According to PW91, a (11-20)-oriented ordered Cd0.5Hg0.5S surface (P3m1, no. 156) (6.2 Å thick layer) has an ionization potential of 5.96 eV.
According to r²SCAN+D3(BJ)-ATM, the (010) surface of ScCu3In2O6 (C2/m) (9.8 Å film) has an ionization potential of 4.34 eV.
According to LDA, a (100)-oriented Ga2S2Se surface (Imm2, no. 44) (3.7 Å thick layer) has an ionization potential of 6.06 eV.
According to LDA, a (11-20)-oriented hexagonal diamond Si surface (P6_3/mmc, no. 194) (5.7 Å thick hydrogen-passivated film) has an ionization potential of 5.34 eV.